Computed values

Task: estimate the DFT-PBEsol result for randomly placed Si atoms on Cu sites in Cu (Fm-3m) (5.8 per 100 lattice sites).
Answer: N(E_F) 0.30 states/(eV atom)

Task: estimate the LDA on PBEsol geometries result for random substitution of silicon by zirconium in ZrSi2 (Cmcm, No. 63) (concentration 4% on the silicon sublattice, 2.9 per 100 sites overall) (remark: many defects may have changed form on relaxing).
Answer: N(E_F) 0.28 states/(eV atom)

Q: What does PBEsol + non-self-consistent spin-orbit coupling on rescaled r2SCAN geometries give for an isolated [110] nanowire with a diameter of 0.55 nm, made of Ag (Fm-3m, No. 225) (4 atoms per period)?
A: The N(E_F) is 0.261 states/(eV atom).

Task: estimate the RPBE on rescaled PBEsol geometries result for a suspended (110)-oriented film, 1.8 nm in thickness, of Pt (Fm-3m, No. 225) (13-layer slab).
Answer: N(E_F) 2.26 states/(eV atom)